{"formula": "Ga2STe2", "sg": "Imm2", "xc": "DFT-HSE06", "unit-cell parameter a [Å]": 4.139, "lattice parameter b [Å]": 12.00, "lattice parameter c [Å]": 5.915, "mass density [g/cc]": 4.824, "average nearest-neighbor distance [Å]": 2.394}
{"formula": "BaPbHgO2Cl2", "sg": "Cm", "xc": "DFT-HSE06", "unit-cell parameter a [Å]": 11.88, "lattice parameter b [Å]": 4.085, "lattice parameter c [Å]": 8.080, "mass density [g/cc]": 6.412, "average nearest-neighbor distance [Å]": 2.472, "lattice parameter β (conventional cell) [degrees]": 121.1}
{"formula": "FeSi-type RuSi", "sg": "P213", "xc": "DFT-HSE06", "unit-cell parameter a [Å]": 4.684, "mass density [g/cc]": 8.350, "average nearest-neighbor distance [Å]": 2.362, "minimum distance from Si to its nearest neighbors [Å]": 2.362, "longest center-to-vertex distance in the Si coordination polyhedron [Å]": 2.911, "observed": "a = 4.703 Å (FeSi type), density = 8.3 g/cm³ (cubic, T^4)"}
{"formula": "orthorhombic CoScBC", "sg": "Pmc21", "xc": "DFT-r2SCAN", "unit-cell parameter a [Å]": 3.346, "lattice parameter b [Å]": 4.595, "lattice parameter c [Å]": 17.21, "mass density [g/cc]": 4.771, "average nearest-neighbor distance [Å]": 1.822}